Task: estimate the r²SCAN+U result for MnSnF6 (R-3).
Answer: first moment of the normalized manganese partial phonon density of states 204 cm^-1, first moment of the normalized tin partial phonon density of states 220 cm^-1 and first moment of the normalized fluorine partial phonon density of states 292 cm^-1